Calculated properties

r²SCAN+rVV10 run on Mg4Ir10CoNiB4 (space group P4/m) (remark: doubtful: it includes the strain energy of another functional's geometry) finished: energy of mixing from Mg2Ir5NiB2 and Mg2Ir5CoB2 in the P4/mbm structure = -3.644 meV/atom